DFT results

La₆RuIr₂Pd (R3, No. 146) | r²SCAN | field gradient Vzz (Ru) -5.45 ×10²¹ V/m² | field gradient's asymmetry (Ru) 0.00 | quadrupole coupling size (Ru) 60.7 MHz | highest NQR line (Ru) 18.2 MHz | field gradient Vzz (Pd) -6.98 ×10²¹ V/m² | field gradient's asymmetry (Pd) 0.00
Ba₂YMoO₆ (I4/mmm, No. 139) | r2SCAN+U | mean electron mass 1.30 electron masses
Au₄Zn₂Sn₃ (C2/m, No. 12) | r²SCAN | nearest neighbours (Au–Zn) 2.60 Å | nearest neighbours (Au–Sn) 2.79 Å
Mn₃Pt₁₂Al (P4/mmm, No. 123) | r²SCAN | calculated band gap 0.0 eV
Ba₂Au₆Sn₃ (P6̄2m, No. 189) | r²SCAN | interband ε2 (0.5 eV) 53 | interband ε2 (0.75 eV) 36 | interband ε2 (1 eV) 28 | interband ε2 (1.25 eV) 23 | interband ε2 (1.5 eV) 20 | interband ε2 (2 eV) 12
Sc₂Fe₃Si₅ (P4/mnc, No. 128) | r²SCAN | states at the Fermi level per eV per atom of its element (Sc 3d) 0.35 | states at the Fermi level per eV per atom of its element (Fe 3d) 0.69 | states at the Fermi level per eV per atom of its element (Si 3p) 0.12
Zr2IrZn16 (R3m) | r²SCAN | electrons per atom (filled shells, Zr 4d) 3.7 | band centre from the Fermi level (filled shells, Zr 4d) -1.93 eV | electrons per atom (filled shells, Ir 5d) 8.5 | band centre from the Fermi level (filled shells, Ir 5d) -2.66 eV | electrons per atom (filled shells, Zn 3d) 10 | band centre from the Fermi level (filled shells, Zn 3d) -7.85 eV
SrRh₂Sb₂ (I4/mmm, No. 139) | r²SCAN | field gradient Vzz (Sb) 16.1 ×10²¹ V/m² | field gradient's asymmetry (Sb) 0.00 | quadrupole coupling size (Sb) 212 MHz | highest NQR line (Sb) 63.5 MHz
YCoSi3 (Cmmm) | r²SCAN | absorption of a small sphere in water (400 to 700 nm) 12 μm²/μm³ | absorption of a small sphere in water (700 to 1350 nm) 8.1 μm²/μm³
Gd2Co2Al (Immm) | r²SCAN | log moment slope with log volume 0.53 | hydrostatic bulk modulus 77.9 GPa
PaIBr2 (Imm2) | r2SCAN+rVV10 | mean electron mass 1.70 electron masses
Ce5C6Br3 (C2/m) | r²SCAN | mean Bader charge (Ce) 1.73 e | mean Bader charge (C) -1.07 e | mean Bader charge (Br) -0.75 e
Ca₆Au₅Zn (Immm, No. 71) | r²SCAN | unscreened plasma energy of free electrons 5.73 eV | least unscreened plasma energy over polarisations 5.25 eV | lowest plasmon 10.80 eV | plasmonic quality −ε1/ε2 at 633 nm 1.7 | sunlight absorbed by an opaque piece 28 % | daylight through a 10 nm film 63 %
La₂CoNi₃ (R3̄m, No. 166) | r²SCAN | volume 16 Å³ per atom
Ag₂SbAsTe₄ (P2/m, No. 10) | r2SCAN+rVV10 | energy of formation 0.0 eV per atom
SrMgPdSn2 (I-4m2) | r²SCAN | states at the Fermi level per eV per atom of its element (Sr 4d) 0.33 | states at the Fermi level per eV per atom of its element (Pd 4d) 0.32 | states at the Fermi level per eV per atom of its element (Sn 5s) 0.041 | states at the Fermi level per eV per atom of its element (Sn 5p) 0.53